GW (G₀W₀@r2SCAN) gives the (110) surface plane of tetragonal silver metaborate (I-42d) (film thickness 11.5 Å) a computed E_g^dir of 3.640 eV.

HISS predicts that a two-dimensional structure of monoclinic Mo4S5Se2Te (Pm) (2 monolayers) has a computed E_g^dir of 1.566 eV.

HSE gives orthorhombic ordered GaP0.6As0.4 (Imm2) a computed E_g^dir of 2.012 eV. When GaP0.6As0.4 (alloy, F-43m) is measured, the smallest direct gap is 2.16 eV (polycrystal, 1e+17 carriers per cm³, 300 K, electroreflectance).

HSEsol gives the (010) surface plane of monoclinic Cu2CdGeSSe3 (Cm) (film thickness 16.0 Å) a computed E_g^dir of 1.457 eV.